CuAl₂ (copper dialuminide) (space group I4/mcm), oxygen trapped by the aluminum vacancy, Al vacancy creation plus O insertion beside 3 Al, chemical potentials set by O₂ gas and pure aluminum by r²SCAN (remark: not checked against measurements) → solution energy (without zero-point energy) -2.96 eV, solution energy (with zero-point energy) -2.93 eV
amorphous SiO2, one CO2 molecule, at one cell's lowest site, centred 3.17 Å from the nearest atom of the undisturbed glass, closest contact O to O 3.04 Å by PBE0-D3(BJ) on r2SCAN+rVV10 geometries (remark: not checked against measurements; a learned potential made the glass) → solution energy (from the free gas, negative if bound) -0.43 eV
an extra La atom in amorphous Ta2O5, charge +3, Fermi level at mid-gap, mean over cells' lowest sites by r2SCAN+rVV10 on r2SCAN geometries (remark: not checked against measurements; a learned potential made the glass; the glass settled further in some cells) → solution energy (against bulk La) -8.00 eV, solution energy (against a free La atom) -12.22 eV
an extra K atom in amorphous MgSiO3, charge +1, Fermi level at mid-gap, mean over cells' lowest sites by DD-PBE0 on r2SCAN geometries (remark: not checked against measurements; a learned potential made the glass; the glass settled further in some cells) → solution energy (against a free K atom) -3.46 eV